Simulation summary

Compound, Symmetry, System, Theory, Remark, Result
O₃PbV, P4/mmm, -, PET-OMAD-S (machine-learned potential), -, arithmetic mean of the Voigt and Reuss shear moduli 88.07 GPa; Young's modulus (Voigt–Reuss–Hill average) 229.6 GPa; ν_H 0.303; longitudinal acoustic velocity (polycrystalline average) 5.909 km s⁻¹; polycrystalline shear wave velocity 3.140 km s⁻¹; θ_D^el 464.4 K
Al₂AsB₃P₄, R3m, -3% biaxial strain in the (0001) plane, GGA-PBEsol, -, V/N 14.6 Å³/atom
AgO₆Sr₂W, C2/m, -, AM05, doubtful: it includes the strain energy of another functional's geometry, heat of formation -2.20 eV per atom
C₁₂H₁₆Cl₄N₂O₆Pt, P1̄, at 8 GPa, rVV10, doubtful: the cell isn't fully relaxed, directional harmonic mean hole mass ⟨1/m_h*⟩⁻¹ 2.050 mₑ
Ge₃La₄Li₄Si, C2, on the lattice of La4Zn4SiGe3, HSE, -, average DOS within approximately ±0.4 eV of the Fermi level 0.680 states/eV per atom
1T-HfS2, P-3m1, -2% uniaxial strain along [0001], r²SCAN, -, directional harmonic mean hole mass ⟨1/m_h*⟩⁻¹ 0.770 mₑ
Hg₃Mg₂S₆Zn, P3m1, at 2 GPa, HSE, -, calculated smallest direct gap 1.551 eV; directional harmonic mean hole mass ⟨1/m_h*⟩⁻¹ 0.447 mₑ
Cl₆KTc, R3̄m, +1.12% shear strain between [1-100] and [11-20], GGA-PBEsol, -, average DOS within approximately ±0.2 eV of the Fermi level 1.300 states/eV per atom; strain energy per atom 0.016 meV per atom; shear stress 0.027 GPa